Simulation summary

formula, space group, functional, bulk elastic modulus [GPa]
Co₂GaGe, No. 187, r2SCAN meta-GGA, 158
Heusler Co₂MnGe, -, r2SCAN meta-GGA, 213
Nb2AsP, Pmn21, DFT (PBEsol), 161
YSn2S3Cl, Cm, r2SCAN+rVV10, 35